Task: estimate the r2SCAN result for Au6AlGe [I4/mmm, tetragonal].
Answer: average Bader volume per Au atom 19.6 Å3, average Bader volume per Al atom 7.8 Å3 and average Bader volume per Ge atom 14.9 Å3

Q: What does r2SCAN give for Tb6Ni2Ga [Immm, orthorhombic]?
A: The average QTAIM charge of Tb is 0.92 e, the average QTAIM charge of Ni is -1.75 e and the average QTAIM charge of Ga is -2.02 e.

Q: What does r2SCAN give for Ba8RhAu2Sn [P2/m]?
A: The average Bader volume per Ba atom is 44.3 Å3, the average Bader volume per Rh atom is 46.4 Å3, the average Bader volume per Au atom is 57.5 Å3 and the average Bader volume per Sn atom is 75.3 Å3.

Q: What does r2SCAN+rVV10 shifted to the HSE06 gap give for CsKGeS3 [C2/m, monoclinic]?
A: The direct absorption onset at α = 1 μm⁻¹ is 3.68 eV, the theoretical absorption onset relative to the band gap is 0.33 eV, the direct absorption onset at α = 10 μm⁻¹ is 4.33 eV, the absorption coefficient at 589 nm from direct transitions is 0.00 per μm and the maximum theoretical PV efficiency for a 0.5-micrometer-thick absorber (direct absorption only) is 0.5 %.

Task: estimate the r2SCAN result for Sr2CuHfS5 [Cmc21, orthorhombic].
Answer: modulus of rigidity 28.0 GPa, modulus of elasticity 71.7 GPa, Poisson's ratio 0.28, mass per unit volume 4.79 g/cm^3, B 52.9 GPa and universal elastic anisotropy (A_U) 0.57

Q: What does r2SCAN give for In3Sn2Bi [P21/m]?
A: The interband ε_2 at 3 eV is 7.5 and the interband ε_2 at 5 eV is 2.9.

Q: What does r2SCAN give for Mg2Cu3In3 [P63/mcm]?
A: The magnitude of the Cu quadrupole coupling constant is 9.42 MHz, the highest pure quadrupole resonance frequency of copper is 4.71 MHz, the V_zz(In) is -13.4 ×10²¹ V/m², the (V_xx − V_yy)/V_zz at the In site is 0.89, the magnitude of the In quadrupole coupling constant is 250 MHz and the highest pure quadrupole resonance frequency of indium is 38.8 MHz.

Task: estimate the r2SCAN+U result for KWF6 [P-1, triclinic].
Answer: E_hull 0.0 meV per atom and mass per unit volume 4.70 g/cm^3

Q: What does r2SCAN+rVV10 give for Pb3Se2I2 [C2/m, monoclinic]?
A: The volume is 35.8 Å^3/atom.

Q: What does r2SCAN give for LaMgZn2 [P63/mmc]?
A: The CIE 1976 lightness is 84, the color coordinate a* is 1, the CIELAB b* is 0.00 and the chroma (C*_ab) is 1.

Q: What does r2SCAN give for Ba2Sr5Zn [Pbam]?
A: The local magnetic moment on Zn is 0.09 μ_B.

Q: What does r2SCAN give for YMn2GeSi [I4mm, tetragonal]?
A: The ΔH_f is -0.60 eV per atom.